Simulation summary

Calculations on the band of the rock of CH3 bonded to C (the highest in wavenumber of 5 such; 2 modes per cell) at the reacting site after the step O-SiMe3* + [AlMe2(OiPr)]2 → O-Al2Me3(OiPr)2* + SiMe4 (earlier: SiMe3(NMe2) binds at O-H and loses NMe2 as HNMe2) on Q³ α-cristobalite SiO2(101) surface (4.9 SiOH nm⁻²) (1.6 nm² cell) with r²SCAN+rVV10 (remark: such values missed their lab check in r2SCAN+rVV10; the product may have lower forms) yield a harmonic wavenumber (intensity-weighted mean) of 1194 cm-1 and a harmonic wavenumber with D in place of H of 1016 cm-1.
Calculations on the silicon-gallium pair (Si_As–Ga_As) in gallium monoarsenide (in its lowest form at each charge) with DD-r²SCAN (remark: the spin is unsure) yield a relaxation volume (charge +1, Fermi level at the valence band top) of 6.1 Å³, a relaxation volume (charge +1, Fermi level at the conduction band bottom) of 24.4 Å³, a slope of the formation energy with tensile biaxial strain in the (001) plane (charge +1, Fermi level at the valence band top, minimum over orientations) of -51 meV/%, a slope of the formation energy with tensile biaxial strain in the (001) plane (charge +1, Fermi level at the valence band top, maximum over orientations) of 3 meV/%, a slope of the formation energy with tensile strain under uniaxial stress along [110] (charge +1, Fermi level at the valence band top, minimum over orientations) of -35 meV/% and a slope of the formation energy with tensile strain under uniaxial stress along [110] (charge +1, Fermi level at the valence band top, maximum over orientations) of 37 meV/%.
With r²SCAN with a full core hole, we obtain for an O atom (neighbours Zn at 1.85 Å (which has 3 O), Zn at 2.01 Å (4 O), Zn at 2.07 Å (4 O), In at 2.09 Å (5 O); 3.67 Å from the defect) at an O vacancy (charge +2; the missing O was bonded to 1 In and 2 Zn; nearest metals Zn at 2.0 Å, In at 2.1 Å, Zn at 2.4 Å, Zn at 3.4 Å and Zn at 3.4 Å) in amorphous InZnO_x (In/Zn = 1/1) (remark: such values missed their lab check; a learned potential made the glass; includes a lasting rearrangement of the glass) a shift of the onset of the O K-edge absorption (relative to the same atom without the defect) of -0.31 eV and a shift of the centroid of the O K-edge absorption (relative to the same atom without the defect) of 0.07 eV.
With PBEsol on HSE06 geometries, we obtain for a chromium substitutional in cubic diamond (carbon) (charge -1, spin 1/2, about D2d symmetry, nucleus: C with 3 C at 1.50 Å and 1 Cr at 1.78 Å, 1.78 Å from the atom with the most spin, mean of 4 alike) an isotropic ¹³C hyperfine coupling a of -13.9 MHz, an axial ¹³C hyperfine coupling b (A∥ = a + 2b) of 0.77 MHz and a net spin on the atom (in its Voronoi cell) of 0.001 electrons.
Calculations on the reaction O-H* + Ni(iPr-amd)2 → O-Ni(iPr-amd)* + HiPr-amd (first ligand exchange; iPr-amd = N,N'-diisopropylacetamidinato) on α-phase Al2O3(0001) surface after hydroxylation, with an areal density of bridging OH of 15.3 nm⁻² (1.37 nm² cell) with ωB97M-V//r²SCAN+rVV10 (remark: not checked against measurements) yield an adsorption energy before reaction (negative if bound) of -1.51 eV, a reaction energy (from the separated reactants to the separated products) of -0.27 eV, a reaction energy (from the separated reactants to the separated products, at the best site found) of -0.84 eV, a reaction energy (from the separated reactants to the adsorbed products, before desorption) of -1.62 eV and a desorption energy of the gaseous product of 1.35 eV.
Calculations on Ge dangling bond with two Ge and one O back bonds near the Ge(001)/HfO2 interface (0.4 Å into the Ge from interface 2, the lower (001) face of Ge against HfO2, total charge 0, reaction: Ge-H + H2O → Ge-OH + H2) with HSE (remark: one path at one site in one model; an end point may not be fully relaxed; may include a change elsewhere in the stack; the path dips below its start; not checked against measurements) yield an energy of the initial state relative to the neutral passivated site alone and H2O in the gas of 0.13 eV.
Calculations on the aqueous reaction SiF2NH(SiH2NH) (ring cluster model of silicon nitride) + OH⁻ with Si–N cleavage at SiF2-NH (3 further explicit waters, etchant at 1 mol/L, associative path) with ωB97M-V/C-PCM//B3LYP-D4 (remark: this method missed its lab check) yield a Gibbs energy of the reactant complex relative to the separated reactants (25 °C) of 37.9 kJ/mol, a Gibbs energy of the first transition state relative to the separated reactants (Si-O forms and H transfer, 25 °C) of 36.5 kJ/mol, a Gibbs energy of the intermediate relative to the separated reactants (adduct, 25 °C) of -56.5 kJ/mol, a Gibbs energy of the second transition state relative to the separated reactants (Si-N breaks and 2 H transfers, 25 °C) of -53.0 kJ/mol and a Gibbs energy of the product complex relative to the separated reactants (25 °C) of -158.2 kJ/mol.
With r²SCAN, we obtain for an In atom (with a share of the trapped electrons; neighbours O at 2.09, 2.11, 2.25 and 2.33 Å; nearest metal Ga at 2.63 Å; 2.56 Å from the defect) at interstitial H (charge -1; as a hydroxyl; nearest metals Ga at 2.4 Å, In at 2.6 Å, Ga at 2.6 Å, Ga at 2.9 Å and In at 3.2 Å) in amorphous In-Ga oxide (In:Ga = 1:5) (remark: not checked against measurements; a learned potential made the glass; metals trap two of the electrons, and in HSE06 such forms are almost never as stable as charge +1; includes a lasting rearrangement of the glass; without the cell's charged background, about 0.2 eV higher per unit of positive charge; with the core hole its sign may differ) an initial-state In 1s binding-energy shift (relative to its element's mean in the defect-free film) of -0.07 eV and an initial-state In 1s binding-energy shift (relative to the same atom without the defect) of -0.39 eV.
Calculations on an O atom (in C2H3O2; bonded to C; accepting an H bond from O) of the adsorbed product of the step OH* + AcOH → OAc* + H2O on hydroxylated rutile SnO2(110) slab, 4.7 terminal OH and 4.7 μ-OH per nm² (coverage 0.78 per nm²) with PBEsol ΔSCF on r²SCAN+rVV10 geometries (remark: not checked against measurements; the product may have lower forms) yield a core-level O 1s binding-energy shift (relative to O bonded to C in gaseous AcOH) of -1.24 eV.
With G0W0@ωB97X-D3(BJ)//ωB97X-D3(BJ), we obtain for gaseous SiCl3(OCH2CF3) (name: trichloro(2,2,2-trifluoroethoxy)silane) (remark: not checked against measurements) a binding energy of occupied level 25 (counted from the highest, with levels of like energy grouped) of 38.5 eV and a binding energy of occupied level 26 (counted from the highest, with levels of like energy grouped) of 41.3 eV.
Calculations on migration of the gallium interstitial in divanadium nitride (P-31m) with r²SCAN yield a Bader charge of Ga (at the transition state) of -0.39 e, a magnetic moment of Ga (at the transition state) of 0 μB, a relaxation volume (at the transition state) of 14.5 Å³, a shortest Ga-V distance (at the transition state) of 2.14 Å and a shortest Ga-N distance (at the transition state) of 2.54 Å.
With RPBE on r²SCAN geometries, we obtain for vacancy-assisted lanthanum migration in rhodium aluminide (Pm-3m) (on Rh's site, paired with a vacancy of Rh) (remark: not checked against measurements; may not be converged with the cell's size; the host rearranges differently round the pair and the lone vacancy) a solute-vacancy binding energy (positive if they attract) of 0.57 eV.
With r²SCAN+rVV10, we obtain for cubic rocksalt (B1) GaN with beryllium and tin substituting 4.17% and 4.17% of the cations, respectively (stress-free, one quasi-random Ga44Be2Sn2N48 cell) a volume per cation site of 18.88 Å³.
Calculations on a free-standing (001) film of 6 cation layers cut from polar orthorhombic (Pca21) Hf0.5Zr0.5O2 (polar axis c, Hf and Zr in alternate planes, 1×2 cell, with 2 × (OH⁻ added on the positive face and H⁺ added on the negative face), doped with 2 Nd for Hf and 1 O vacancy per 53 Å² cell, dopants in the outermost cation layer at the polarization's negative face) with r²SCAN on r²SCAN+rVV10 geometries (remark: not checked against measurements) yield a solution energy (taking up hexagonal Nd2O3 and giving off monoclinic HfO2) of -0.587 eV per Nd.
Calculations on the band of the antisymmetric deformation of CH3 bonded to Si (6 modes per cell) at the reacting site after the step O-H* + SiMe3(NMe2) → O-SiMe3* + HNMe2 on a-InGaZnO4 terminated by OH at an areal density of 6.9 nm⁻² (1.2 nm² cell) with GGA-PBEsol (remark: not checked against measurements; one small patch, and a learned potential made the glass; the product may have lower forms) yield an infrared intensity (per cell, field normal to the surface) of 4.6 km/mol.
Calculations on the sulfur-indium pair (S_Si–In_Si) in elemental silicon (charge 0, spin 1/2, about C3v symmetry, nucleus: Si with 4 Si at 2.36 Å, 4.49 Å from the atom with the most spin, mean of 3 alike) with r²SCAN on HSE06 geometries (remark: probably depends on the cell's size) yield a net spin on the atom (in its Voronoi cell) of 0.001 electrons.
With r²SCAN, we obtain for an In atom (neighbours O at 2.08, 2.08, 2.09, 2.21 and 2.25 Å; nearest metal In at 3.14 Å; 2.89 Å from the defect) at interstitial H (charge +1; as a hydroxyl; nearest metals Zn at 2.4 Å, In at 2.6 Å, Zn at 2.8 Å, In at 2.9 Å and In at 2.9 Å) in amorphous In-Zn oxide (In:Zn = 2:1) (remark: such values missed their lab check, which had only other elements; a learned potential made the glass) a quadrupole coupling C_Q of ¹¹⁵In of 309 MHz and a field-gradient asymmetry η of 0.27.
Calculations on EtCpH adsorbed on Al-terminated Ni2Al3(10-11) (EtCpH: 1-ethylcyclopentadiene) with optB88-vdW//rev-vdW-DF2 (remark: the same calculation in rev-vdW-DF2 missed its lab check on binding energies) yield a harmonic free energy of adsorption at 10 Pa (200 °C) of -0.62 eV, a harmonic free energy of adsorption at 10 Pa (300 °C) of -0.32 eV and a harmonic free energy of adsorption at 10 Pa (400 °C) of -0.02 eV.
Calculations on the etch step (*N)2(*NH)Zr(NH2) + HF(g) + H2O(g) → (*N)2(*NH)ZrF + H2O(g) + NH3(g) (HF replacing NH2, with H2O as the proton's relay; Zr in place of the reacting Si atom; the site also has a dative bond to *NH) on β-Si3N4(0001) with 6.0 NH2 and 6.0 NH per nm² (1.50 nm² cell) with RPBE//r²SCAN+rVV10 (remark: r2SCAN+rVV10 missed its lab check on barriers; a barrierless path may exist; a higher saddle may lie on the way; the saddle covers only a later part of the step; the saddle covers only part of the step; the saddle may be that of another motion) yield a reverse barrier (from the adsorbed products) of 0.31 eV.
Calculations on MgZnO2 (Pmc21) with Mo on 12.5% of the Zn sites (2.6×10²¹ cm⁻³) (ordered alloy, periodic array of neutral dopants, at the undoped r2SCAN lattice, site symmetry m, no spin-orbit coupling) with TASK on r²SCAN geometries (remark: not checked against measurements; the host is distorted throughout the cell; another form is close in energy, and other methods may prefer it; the valence band edge is ill-defined) yield a theoretical mean energy of the majority-spin Mo d level in the gap (above the valence band edge) of 2.17 eV, a theoretical bottom of the majority-spin Mo d level in the gap (above the valence band edge) of 1.75 eV, a theoretical top of the majority-spin Mo d level in the gap (above the valence band edge) of 2.25 eV, a filling of the majority-spin Mo d level in the gap of 100 % and a share on Mo of the majority-spin Mo d level in the gap of 67 %.
Calculations on potassium at an interstitial site in ordered In0.25Al0.75As (P-43m) (an ordered alloy, in the growth that favours it most, with chemical potentials relative to the elements of -0.97 eV for K) with r²SCAN with HSE06 band edges (remark: a lower state may be missing; not checked against measurements) yield a formation energy with Fermi level at valence band top (charge +1) of 2.25 eV and a formation energy with Fermi level in mid gap of 3.33 eV.
Calculations on a metal with a share of the trapped electrons at interstitial H (charge -1; with two electrons trapped on metals) in amorphous Ga-Zn oxide (Ga:Zn = 1:1) with r²SCAN (remark: such values missed their lab check; a learned potential made the glass; some sites may ionize in a larger cell; most sites include a lasting rearrangement of the glass) yield a size of the quadrupole coupling C_Q of ⁶⁷Zn (mean over 27 sites where that is Zn) of 27.0 MHz, a size of the quadrupole coupling C_Q of ⁶⁷Zn (lowest of 27 sites where that is Zn) of 12.8 MHz, a size of the quadrupole coupling C_Q of ⁶⁷Zn (highest of 27 sites where that is Zn) of 47.3 MHz, a scatter (1σ) of the size of the quadrupole coupling C_Q of ⁶⁷Zn (over 27 sites where that is Zn) of 10.4 MHz, a size of the quadrupole coupling C_Q of ⁶⁷Zn (mean over the 5 sites where it's bonded to 2 O) of 43.2 MHz and a size of the quadrupole coupling C_Q of ⁶⁷Zn (mean over the 22 sites where it's bonded to 3 O) of 23.4 MHz.
With r²SCAN, we obtain for monoclinic (P21/c) ZrO2 with Lu on 6.25% of the cation sites and compensating vacancies on 1.56% of the O sites (clamped to the polar phase's (001) plane at -2% biaxial strain, in its own lowest orientation, one quasi-random Zr30Lu2O63 cell) (remark: not checked against measurements) an energy relative to the polar Pca21 film of -33.5 meV per formula unit.
With LAK on r²SCAN geometries, we obtain for an H atom (of a hydroxyl; nearest O at 0.969 and 2.46 Å; its O has Ga at 2.16 Å (which has 5 O), In at 2.20 Å (6 O), In at 2.20 Å (6 O); H at 2.05 Å) at an O vacancy holding two H (charge +2; as one H on metal and a hydroxyl; the missing O was bonded to 4 In; nearest metals In at 2.1 Å, In at 2.5 Å, In at 2.6 Å, In at 3.1 Å and In at 3.7 Å) in amorphous In-Ga-Zn oxide (In:Ga:Zn = 3:1:1) (remark: such values missed their lab check, which had only other elements; a learned potential made the glass) a quadrupole coupling C_Q of ²H of 0.286 MHz and a field-gradient asymmetry η of 0.03.
With RPBE//r²SCAN+rVV10, we obtain for a neutral S atom on As's site in (2×2) reconstruction of clean GaAs(111)B (1.66 nm² cell) (remark: r2SCAN+rVV10 missed its lab check; includes a rearrangement of the surface) a segregation energy from the fifth atomic layer to an adatom's place (negative if favourable) of 0.39 eV and a segregation energy from the fifth atomic layer to the top atomic layer (a site that bears an adatom) (negative if favourable) of -0.31 eV.
With PBEsol on r²SCAN geometries, we obtain for interstitial Sn in amorphous Ta39Al14N47 (relaxed from the largest voids, mean over sites) (remark: not checked against measurements; a learned potential made the glass) a solution energy (against bulk Sn) of 2.23 eV.
With HSE, we obtain for a Si atom (bonded to 1 P at 2.20 Å and 3 Si at 2.37 to 2.42 Å; bonded to the added P; 1.6 Å into the Si from the interface) at a Si dangling bond (backed by two Si and one O) with P in place of the Si (charge -2; 0.4 Å into the Si from the interface) in a stack of HfO2/Si(001) (remark: one small model of the interface; includes a wider rearrangement of the stack) an intrinsic-atomic-orbital (IAO) charge of Si (ground state) of 0.07 e.
With r²SCAN+rVV10, we obtain for In on free-standing pristine 1L 1H-WSe2 under +2% biaxial strain (tensile) (remark: not checked against measurements) a barrier to pass through the sheet from where it lands of 4.45 eV.
With LAK on r²SCAN geometries, we obtain for heavily doped BP (F-43m) with 1.56% substitution of P by S ([S] = 6.7×10²⁰ cm⁻³) (periodic array of neutral dopants, at the undoped r2SCAN lattice, no spin-orbit coupling) (remark: the same calculation in HSE06 missed its lab check) a theoretical change in the band gap (undoped host with as many electrons in jellium) of -0.005 eV, an optical effective mass (undoped host with as many electrons in jellium) of 0.378 m_e and a unscreened plasma energy (undoped host with as many electrons in jellium) of 1.56 eV.
Calculations on the gas-phase formation of Hf(C2H5)3F and Zn(C2H5)F from Hf(C2H5)2F2 and Zn(C2H5)2 via ligand exchange with collision-limit rate theory on ωB97M-V//ωB97X-D3(BJ) (remark: not checked against measurements; no saddle was found, and the real rate may be far lower; one step's saddle wasn't found in DFT) yield a log10 of an upper bound on the rate constant in cm³ molecule⁻¹ s⁻¹ (100 °C, high-pressure limit) of -27.4, a log10 of an upper bound on the rate constant in cm³ molecule⁻¹ s⁻¹ (200 °C, high-pressure limit) of -23.7, a log10 of an upper bound on the rate constant in cm³ molecule⁻¹ s⁻¹ (300 °C, high-pressure limit) of -21.2 and a log10 of an upper bound on the rate constant in cm³ molecule⁻¹ s⁻¹ (400 °C, high-pressure limit) of -19.5.
With r²SCAN+rVV10, we obtain for Cu_4 on clean monoclinic WO3(001) (lowest form found, unreacted with the surface) (remark: this method missed its lab check; the flat form isn't level) a binding energy per atom against isolated adatoms (positive if bound) of -0.34 eV, an energy to detach one atom as an isolated adatom of -0.29 eV, an energy per atom relative to the bulk metal of 0.98 eV, a binding energy per atom against free atoms (positive if bound) of 3.16 eV and an energy to split into adsorbed clusters of 2 and 2 atoms of 0.17 eV.
With r²SCAN+rVV10//rev-vdW-DF2, we obtain for the reaction BH3* + I* → BH2* + HI* on Mo(321) precovered with 6.3 I per nm² (1.11 nm² cell) (remark: not checked against measurements; an adsorbed state may be short-lived) a reaction energy (each species adsorbed separately) of 1.41 eV.